Calculated properties

When ordered InGa0.5Al0.5O3 [R3, rhombohedral] is calculated with vdW-DF-cx (remark: doubtful: it includes the strain energy of another functional's geometry), the alloy formation enthalpy from the R3 parent compounds Ga3AlO6 and In3AlO6 is 0.142 meV atom⁻¹.